DFT results

- RhPtGe2 (Pmn21), (010) surface, 5.5 Å film: DFT (PBEsol) density of states within about 0.2 eV of the Fermi level 0.655 states/eV per atom
- Mn$_{6}$Co$_{5}$Pt (Immm), (001) slab, 6.1 Å thick film: hybrid DFT (HSE06) density of states within about 0.2 eV of the Fermi level 0.238 states/eV per atom, spin polarisation near the Fermi level 16.39 %, largest spin moment on one atom 4.049 μB
- Ca$_{2}$In (Pnma), (010) slab, 10.6 Å thick film: rev-vdW-DF2 density of states within about 0.2 eV of the Fermi level 0.899 states/eV per atom
- Hf$_{4}$Se (I$\bar{4}$2d), (100) slab, 16.5 Å thick film: DFT (r2SCAN) density of states within about 0.2 eV of the Fermi level 0.588 states/eV per atom
- CuAu$_{5}$Sn$_{4}$, film, in (110) orientation,, ~12 Å thick: vdW-DF2 (remark: doubtful) density of states within about 0.2 eV of the Fermi level 0.355 states/eV per atom
- HfAuIn (Cmcm), (001) slab, 5.1 Å thick film: rev-vdW-DF2 density of states within about 0.2 eV of the Fermi level 0.784 states/eV per atom
- Ba$_{3}$Pd$_{2}$Ge$_{4}$ (C2/m): DFT (PBEsol) density of states within about 0.2 eV of the Fermi level 0.504 states/eV per atom, shear modulus (Hill average) 26.02 GPa, Young's modulus (Hill average) 67.27 GPa, Poisson's ratio (Hill average) 0.293, longitudinal speed of sound in a polycrystal 3.709 km/s, transverse speed of sound in a polycrystal 2.008 km/s
- Hf6ZnSn2 (P-62m): DFT (r2SCAN) density of states within about 0.2 eV of the Fermi level 0.698 states/eV per atom
- Au2Al (Cmc21), (010) surface, 8.8 Å film: hybrid DFT (HSE06) density of states within about 0.2 eV of the Fermi level 0.261 states/eV per atom
- Ru$_{2}$CoCu (P$\bar{6}$m2), (11$\bar{2}$0) slab, 5.2 Å thick film: DFT (LDA) density of states within about 0.2 eV of the Fermi level 1.592 states/eV per atom, spin polarisation near the Fermi level -3.98 %, largest spin moment on one atom 1.539 μB
- Sc6Zr2Ag, (10-10) film, about 15 Å thick (on the ordered crystal's own axes), with Y for the outermost Sc: DFT (PBEsol) density of states within about 0.2 eV of the Fermi level 1.348 states/eV per atom
- TaWCr$_{2}$ (Fm$\bar{3}$m), (110) slab, 6.4 Å thick film: DFT (r2SCAN) density of states within about 0.2 eV of the Fermi level 1.252 states/eV per atom
- WPd$_{5}$Cu$_{4}$ (P4/mmm): hybrid DFT (HSE06) density of states within about 0.2 eV of the Fermi level 0.363 states/eV per atom
- Ti$_{3}$MoGa$_{2}$ (P4/mmm), (110) slab, 11.3 Å thick film: HSEsol density of states within about 0.2 eV of the Fermi level 0.547 states/eV per atom
- UAsS (I4/mmm): hybrid DFT (HSE06) density of states within about 0.2 eV of the Fermi level 0.409 states/eV per atom, spin polarisation near the Fermi level 71.83 %, largest spin moment on one atom 2.285 μB [experimental value: UAsS (ZrSiS type, P4/nmm): ordered moment = 1.2 μB (for U)]
- Ni$_{3}$Cu$_{5}$In$_{4}$ (P$\bar{3}$m1), (10$\bar{1}$0) slab, 7.4 Å thick film: hybrid DFT (HSE06) density of states within about 0.2 eV of the Fermi level 0.389 states/eV per atom
- TiCo$_{2}$Al, film, in (100) orientation,, film thickness ~9 Å, plane indexed on the ordered lattice, Mg replacing the outermost Al atoms: DFT (PBEsol) (remark: doubtful: the cells may be in different spin or electronic states, so their differences needn't come from the stated change) density of states within about 0.2 eV of the Fermi level 0.876 states/eV per atom
- Mo2CSi (P-6m2), (11-20) surface, 7.4 Å film: DFT (PBEsol) density of states within about 0.2 eV of the Fermi level 0.568 states/eV per atom
- Zr2InN (R-3m), (11-20) surface, 9.8 Å film: r²SCAN+SOC density of states within about 0.2 eV of the Fermi level 0.425 states/eV per atom
- W$_{4}$Mo$_{3}$ (C2/m), (001) slab, 5.2 Å thick film: DFT (PBEsol) density of states within about 0.2 eV of the Fermi level 1.154 states/eV per atom
- hexagonal LaScCu4 (P6/mmm), (10-10) surface plane, 7.3 Å film: rev-vdW-DF2 density of states within about 0.2 eV of the Fermi level 0.795 states/eV per atom
- Y$_{3}$Sc$_{7}$ (C2/m), (110) slab, 9.0 Å thick film: DFT (PBEsol) density of states within about 0.2 eV of the Fermi level 2.169 states/eV per atom
- Li$_{2}$RuBr$_{6}$ (P$\bar{3}$1m), nanosheet, 2 monolayers: rVV10 density of states within about 0.2 eV of the Fermi level 0.616 states/eV per atom, spin polarisation near the Fermi level -99.61 %, largest spin moment on one atom 1.334 μB
- Ti5Pd (P4/mmm), (110) surface, 6.1 Å film: r²SCAN+rVV10 density of states within about 0.2 eV of the Fermi level 1.214 states/eV per atom
- NiAu$_{4}$Cu$_{5}$ (P4/mmm), (110) slab, 6.2 Å thick film: r²SCAN+rVV10 density of states within about 0.2 eV of the Fermi level 0.484 states/eV per atom
- BaPdAg2 (R-3m), (10-10) surface, 8.0 Å film: DFT (r2SCAN) density of states within about 0.2 eV of the Fermi level 0.350 states/eV per atom
- Zr$_{3}$Au$_{3}$Cu$_{2}$ (P$\bar{6}$2m), (10$\bar{1}$0) slab, 5.9 Å thick film: SOGGA density of states within about 0.2 eV of the Fermi level 1.470 states/eV per atom
- Y6CuSe3S2 (C2/m), (010) surface, 5.9 Å film: HISS density of states within about 0.2 eV of the Fermi level 0.531 states/eV per atom
- LaIrAl$_{3}$, film, in (100) orientation,, ~9 Å thick: HISS+SOC (remark: doubtful) density of states within about 0.2 eV of the Fermi level 0.479 states/eV per atom
- SrMgAl$_{4}$ (P6/mmm), (10$\bar{1}$0) slab, 16.1 Å thick film: DFT (r2SCAN) density of states within about 0.2 eV of the Fermi level 0.571 states/eV per atom
- Au$_{3}$CuIn (P2$_{1}$/c), (110) slab, 8.7 Å thick film: vdW-DF3-opt2 density of states within about 0.2 eV of the Fermi level 0.323 states/eV per atom
- UNI (P4/nmm), nanosheet, 2 monolayers: rVV10 (remark: doubtful) density of states within about 0.2 eV of the Fermi level 1.194 states/eV per atom, spin polarisation near the Fermi level 100 %